Computed values

HSE06 on r2SCAN geometries predicts that an O atom (bonded to 1 In, 1 Ga and 1 Zn; 2.73 Å from the defect) at an O vacancy (charge 0; the missing O was bonded to 1 Ga and 2 Zn; nearest metals Zn at 1.7 Å, Ga at 1.9 Å, Zn at 2.5 Å, Zn at 3.3 Å and Ga at 3.8 Å) in low-density amorphous InGaZnO4 (5.53 g/cm³) (remark: such values missed their lab check; a learned potential made the glass; it may ionize in a larger cell) has an oxygen-17 quadrupolar coupling C_Q of 5.77 MHz.